First-principles data

BLYP run on SrRhCoSi2 (100) surface (I-4m2), slab thickness = 6.0 Å (remark: doubtful: it includes the strain energy of another functional's geometry) finished: surface energy γ = 1.13 J/m2
DFT-r2SCAN run on Ta4W3Mo4 (C2/m), (110) surface, 8.9 Å film finished: surface energy γ = 3.20 J/m2
DFT-PBEsol run on Sc3NiAl5 (10-10) surface (P-62m), slab thickness = 17.3 Å finished: surface energy γ = 1.63 J/m2
DFT-r2SCAN run on Y3ZnN (100) surface (Cmcm), slab thickness = 7.0 Å finished: surface energy γ = 1.14 J/m2
DFT-r2SCAN run on CdSe (P42/mnm), (101) surface, 11.2 Å film finished: surface energy γ = 0.36 J/m2
DFT-PBEsol run on rutile VO2 (101) surface, slab thickness = 11.9 Å finished: surface energy γ = 1.01 J/m2
optB88-vdW run on ordered Sr0.8Ca0.2S (100) surface (I4/mmm), slab thickness = 8.4 Å (remark: doubtful: it includes the strain energy of another functional's geometry) finished: surface energy γ = 1.02 J/m2
DFT-HSE06 run on BaPtZn (11-20) surface (P6_3/mmc), slab thickness = 6.6 Å (remark: doubtful: it includes the strain energy of another functional's geometry) finished: surface energy γ = 0.70 J/m2
DFT-PBEsol run on Ca3Al2Ge4 (010) surface (C2/m), slab thickness = 8.2 Å finished: surface energy γ = 0.99 J/m2
PET-OMAD-S (machine-learned potential) run on ordered Hg0.5Mg0.5Te (11-20) surface (R3m), slab thickness = 4.6 Å finished: surface energy γ = 0.22 J/m2
DFT-PBEsol run on Pt4Pd3Sb (100) surface (I4/mmm), slab thickness = 9.9 Å finished: surface energy γ = 1.78 J/m2
DFT-PBEsol run on AuCu2Zn (I4/mmm), (100) surface, 3.8 Å film finished: surface energy γ = 1.47 J/m2
DFT-PBEsol run on hexagonal Laves phase ZrV2 (10-10) surface, slab thickness = 8.9 Å finished: surface energy γ = 2.17 J/m2
DFT (LDA) run on KAg2VO4 (100) surface (I-42m), slab thickness = 11.6 Å (remark: doubtful: it includes the strain energy of another functional's geometry) finished: surface energy γ = 0.50 J/m2
DFT-r2SCAN run on Ti6Sn2O (111) surface (Fm-3m), slab thickness = 19.1 Å finished: surface energy γ = 1.66 J/m2
HSE12s run on half-Heusler ZrIrAs (F-43m), (110) surface, 4.3 Å film (remark: doubtful: it includes the strain energy of another functional's geometry) finished: surface energy γ = 1.85 J/m2
DFT (LDA) run on InPO4 (100) surface (I-4), slab thickness = 5.2 Å (remark: doubtful: it includes the strain energy of another functional's geometry) finished: surface energy γ = 0.35 J/m2
SevenNet-l3i5 (machine-learned potential) run on Sr2Rh (110) surface (Fm-3m), slab thickness = 10.2 Å finished: surface energy γ = 0.26 J/m2
r²SCAN+D3(BJ) run on V3W2Al (110) surface (P4/mmm), slab thickness = 8.8 Å finished: surface energy γ = 3.23 J/m2
DFT-PBEsol run on Ir4CuGa3 (100) surface (I4/mmm), slab thickness = 8.5 Å finished: surface energy γ = 1.94 J/m2
DFT-r2SCAN run on BaAuSbSe3 (P21/m), (010) surface, 4.1 Å film finished: surface energy γ = 0.26 J/m2
DFT-PBEsol run on Ta3Ru4Al (110) surface (P4/mmm), slab thickness = 6.5 Å finished: surface energy γ = 2.58 J/m2
MS1 run on LaRh2SbAs (100) surface (P4/nmm), slab thickness = 6.6 Å (remark: doubtful: it includes the strain energy of another functional's geometry) finished: surface energy γ = 1.21 J/m2
OFR2 run on Pd2NiAu3Sn6 (100) surface (C2/m), slab thickness = 10.8 Å (remark: doubtful: it includes the strain energy of another functional's geometry) finished: surface energy γ = 0.87 J/m2
PET-OMat-S (machine-learned potential) run on NbRuP (001) surface (Pnma), slab thickness = 14.3 Å finished: surface energy γ = 2.40 J/m2
DFT-PBEsol run on Pd8Au2Te (100) surface (C2/m), slab thickness = 13.7 Å finished: surface energy γ = 1.79 J/m2
r²SCAN+D4 run on Ca2BN2F (001) surface (Pnma), slab thickness = 5.0 Å finished: surface energy γ = 1.37 J/m2
PET-OMAD-S (machine-learned potential) run on Hf2Nb2Zn (101) surface (I4/mmm), slab thickness = 9.8 Å finished: surface energy γ = 2.15 J/m2
DFT-r2SCAN run on W2Fe3P (P63/mmc), (10-10) surface, 8.2 Å film finished: surface energy γ = 2.89 J/m2
PET-OMat-S (machine-learned potential) run on L12 PtNi3 (311) surface, slab thickness = 4.3 Å finished: surface energy γ = 2.15 J/m2
DFT-r2SCAN run on In2GaP2As (010) surface (Cm), slab thickness = 4.1 Å finished: surface energy γ = 0.55 J/m2
DFT-PBEsol run on AgInSn (110) surface (F-43m), slab thickness = 4.7 Å finished: surface energy γ = 0.63 J/m2